DFT results

When Fe₁₅Ni [Pm3̄m, no. 221] is calculated with r2SCAN meta-GGA, the 450 nm reflectance is 50 %, the 550 nm reflectance is 54 %, the 633 nm reflectance is 55 % and the 650 nm reflectance is 55 %.
When ScRu2SiC [Cmcm] is calculated with r2SCAN meta-GGA, the 450 nm reflectance is 46 %, the 550 nm reflectance is 50 %, the 633 nm reflectance is 53 % and the 650 nm reflectance is 52 %.
We ran r2SCAN meta-GGA on Mn2Ir6B [Fm-3m] and found that its 450 nm reflectance is 58 %, its 550 nm reflectance is 56 %, its 633 nm reflectance is 58 % and its 650 nm reflectance is 59 %.
When ZrTi₅N₆ [C2/m, no. 12] is calculated with r2SCAN meta-GGA, the 450 nm reflectance is 17 %, the 550 nm reflectance is 73 %, the 633 nm reflectance is 86 % and the 650 nm reflectance is 87 %.
We ran r2SCAN+rVV10 on NaTa₂Te₄ [C2/m, no. 12] and found that its 450 nm reflectance is 34 %, its 550 nm reflectance is 33 %, its 633 nm reflectance is 35 % and its 650 nm reflectance is 34 %.
We ran r2SCAN meta-GGA on Ca₃Pd₂ [R3̄, no. 148] and found that its 450 nm reflectance is 45 %, its 550 nm reflectance is 52 %, its 633 nm reflectance is 62 % and its 650 nm reflectance is 63 %.
When HfCr₄Al [F4̄3m, no. 216] is calculated with r2SCAN meta-GGA, the 450 nm reflectance is 53 %, the 550 nm reflectance is 54 %, the 633 nm reflectance is 53 % and the 650 nm reflectance is 53 %.
When Sr₂MgZn₄Ge₃ [P4̄m2, no. 115] is calculated with r2SCAN meta-GGA, the 450 nm reflectance is 51 %, the 550 nm reflectance is 51 %, the 633 nm reflectance is 52 % and the 650 nm reflectance is 52 %.